| Crystal | System | Theory | Remark | Result |
|---|---|---|---|---|
| a-InGaO (In:Ga = 1:2) | O atom (neighbours Ga at 1.84 Å (which has 4 O), In at 2.02 Å (4 O), In at 2.25 Å (4 O); 3.62 Å from the defect) at an O vacancy holding one H (charge -1; as H on metal; the missing O was bonded to 1 In and 2 Ga; nearest metals Ga at 1.6 Å, In at 1.7 Å, Ga at 2.1 Å, Ga at 3.2 Å and Ga at 3.8 Å) | HSE06 on r2SCAN geometries | such values missed their lab check; a learned potential made the glass; metals trap two of the electrons, and in HSE06 such forms are almost never as stable as charge +1 | ¹⁷O NMR quadrupolar coupling parameter C_Q 6.33 MHz; ηQ 0.56 |
| amorphous In-Ga-Zn oxide (In:Ga:Zn = 2:1:2) | O atom (bonded to 2 In and 1 Ga at 1.91 to 2.15 Å), defect-free, quenched sample 6 | HSE06 on r2SCAN geometries | such values missed their lab check; a learned potential made the glass; the sign means little, as η is near 1 | ¹⁷O NMR quadrupolar coupling parameter C_Q -2.95 MHz |
| a-GaZnO (Ga:Zn = 5:1) | O atom (bonded to 3 Ga; 3.80 Å from the defect) at an O vacancy (charge +2; the missing O was bonded to 2 Ga and 1 Zn; nearest metals Ga at 2.1 Å, Ga at 2.5 Å, Zn at 2.6 Å, Ga at 2.9 Å and Ga at 3.3 Å) | LAK on r2SCAN geometries | such values missed their lab check; a learned potential made the glass; includes a lasting rearrangement of the glass | ¹⁷O NMR quadrupolar coupling parameter C_Q 4.90 MHz |
| amorphous InGaZnO_x (In/Ga/Zn molar ratio 1/4/1) | O atom (bonded to 2 Ga and 1 Zn; 2.66 Å from the defect) at an O vacancy (charge 0; the missing O was bonded to 2 Ga and 1 Zn; nearest metals Ga at 1.6 Å, Zn at 1.7 Å, Ga at 2.2 Å, Ga at 2.6 Å and In at 3.3 Å) | r2SCAN meta-GGA | such values missed their lab check; a learned potential made the glass | ¹⁷O NMR quadrupolar coupling parameter C_Q 5.62 MHz; ηQ 0.46 |
| amorphous InGaZnO_x (In/Ga/Zn molar ratio 2/3/1) | O atom (bonded to 1 In, 1 Ga and 1 Zn; 3.83 Å from the defect) at an O vacancy (charge 0; the missing O was bonded to 2 In and 1 Ga; nearest metals Ga at 1.5 Å, In at 1.7 Å, In at 2.5 Å, Ga at 2.8 Å and Zn at 3.1 Å) | HSE06 on r2SCAN geometries | such values missed their lab check; a learned potential made the glass | ¹⁷O NMR quadrupolar coupling parameter C_Q -5.62 MHz |
| amorphous In-Ga oxide (In:Ga = 3:1) | O atom (bonded to 2 In and 1 Ga; 2.84 Å from the defect) at an O vacancy (charge 0; the missing O was bonded to 2 In and 2 Ga; nearest metals Ga at 1.7 Å, In at 2.3 Å, Ga at 2.4 Å, In at 2.5 Å and Ga at 3.5 Å) | LAK on r2SCAN geometries | such values missed their lab check; a learned potential made the glass; the structure isn't a minimum in HSE06; it may ionize in a larger cell | ¹⁷O NMR quadrupolar coupling parameter C_Q 5.21 MHz |
| non-crystalline In2O3 | O atom (bonded to 3 In at 2.03 to 2.07 Å), defect-free, quenched sample 6 | HSE06 on r2SCAN geometries | such values missed their lab check; a learned potential made the glass | ¹⁷O NMR quadrupolar coupling parameter C_Q 5.74 MHz |
| a-InGaO (In:Ga = 1:5) | O atom (bonded to 1 In and 2 Ga; 3.01 Å from the defect) (the lower in coupling of 2 such) at interstitial H (charge -1; as H on metal; nearest metals Ga at 1.5 Å, In at 2.5 Å, Ga at 2.8 Å, Ga at 2.9 Å and Ga at 3.2 Å) | r2SCAN meta-GGA | such values missed their lab check; a learned potential made the glass; usually not the lowest form at this charge | ¹⁷O NMR quadrupolar coupling parameter C_Q 5.28 MHz; ηQ 0.59 |
| amorphous Ga-Zn oxide (Ga:Zn = 1:2) | O atom (bonded to 2 Ga and 1 Zn; 3.24 Å from the defect) at an O vacancy holding two H (charge 0; as two H on metals; the missing O was bonded to 1 Ga and 3 Zn; nearest metals Ga at 1.8 Å, Zn at 2.1 Å, Zn at 2.2 Å, Zn at 3.1 Å and Zn at 3.2 Å) | r2SCAN meta-GGA | such values missed their lab check; a learned potential made the glass; includes a lasting rearrangement of the glass | ¹⁷O NMR quadrupolar coupling parameter C_Q 5.74 MHz; ηQ 0.46 |
| non-crystalline Ga2O3 | O atom (bonded to 3 Ga at 1.86 to 1.92 Å) (the lower in coupling of 2 such), defect-free, quenched sample 6 | r2SCAN meta-GGA | such values missed their lab check; a learned potential made the glass | ¹⁷O NMR quadrupolar coupling parameter C_Q 5.72 MHz; ηQ 0.38 |
| a-InGaZnO4 (cooling rate 270 K/ps) | O atom (bonded to 2 In and 1 Zn; 2.98 Å from the defect) at two interstitial H from a split H2 (charge 0; as one H on metal and a hydroxyl; the metals nearest to either H are Zn at 1.7 Å, In at 2.1 Å, Zn at 2.5 Å, Zn at 2.5 Å and In at 2.7 Å) | r2SCAN meta-GGA | such values missed their lab check; a learned potential made the glass | ¹⁷O NMR quadrupolar coupling parameter C_Q 4.11 MHz; ηQ 0.43 |
| amorphous In-Ga-Zn oxide (In:Ga:Zn = 1:1:4) | O atom (bonded to 1 Ga and 2 Zn; 1.81 Å from the defect) at interstitial H (charge +1; as a hydroxyl; nearest metals Zn at 2.3 Å, Ga at 2.6 Å, Ga at 2.7 Å, In at 2.9 Å and Zn at 2.9 Å) | LAK on r2SCAN geometries | such values missed their lab check; a learned potential made the glass | ¹⁷O NMR quadrupolar coupling parameter C_Q 4.01 MHz |